## layered hexagonal (held flat) AlN with As on 4.17% of the anion sites, no external stress, supercell composition Al48N46As2
LDA results
remark: not checked against measurements
lattice constant a: 3.348 Å
lattice constant c: 4.088 Å

## Ta/N co-doped BaTiO3 perovskite (1 Ta replacing Ti and 1 N replacing O per 8 f.u.), lowest-energy configuration found, zero stress, space group Cm, pseudocubic axes with a ≤ b ≤ c
PBEsol results
remark: not checked against measurements
lattice constant a: 3.994 Å
lattice constant b: 3.994 Å
lattice constant c: 4.031 Å
volume per formula unit: 64.30 Å³
mean bond angle at the anions that join octahedra: 172.7 degrees
largest deviation of a cell angle from 90°: 0.1 degrees